DFT results

[HSE06] SrMg5In2 (Immm, orthorhombic): density of states within about 0.4 eV of the Fermi level = 0.328 states/eV per atom
[HSE03] Au2Ni3Sn2 (R-3m, rhombohedral): density of states within about 0.4 eV of the Fermi level = 0.366 states/eV per atom
[LDA] Cu3AlS4 (I-42m, tetragonal), neutral V_Cu (site 2 of 2), cell size N_atoms = 40: density of states within about 0.4 eV of the Fermi level = 0.647 states/eV per atom
[r2SCAN] Rb2VCl5Br (I4mm, tetragonal), neutral Vac_Br, cell size N_atoms = 36 (remark: doubtful: the run may have ended in a false, metastable or unconverged electronic or spin state): density of states within about 0.4 eV of the Fermi level = 0.274 states/eV per atom, largest spin moment on one atom = 1.419 μB
[r2SCAN] HfZrTiIn (Pmmm): density of states within about 0.4 eV of the Fermi level = 1.004 states/eV per atom, energy of mixing from HfTi2In and HfZr2In in the P4/mmm structure = 10.69 meV/atom
[r2SCAN+SOC] ZrNiAuAl (P-6m2, hexagonal): density of states within about 0.4 eV of the Fermi level = 0.420 states/eV per atom
[PBEsol] La5As4Bi (R-3m, rhombohedral), neutral V_La (site 1 of 3), cell size N_atoms = 40: density of states within about 0.4 eV of the Fermi level = 0.453 states/eV per atom
[r2SCAN] Ba2SrRuO6 (R-3, rhombohedral), F_O, substituted fraction x = 1/18 (remark: not the ground state): density of states within about 0.4 eV of the Fermi level = 0.479 states/eV per atom, spin polarisation near the Fermi level = 43.91 %, net spin moment of the cell = 4.702 μB, largest spin moment on one atom = 1.646 μB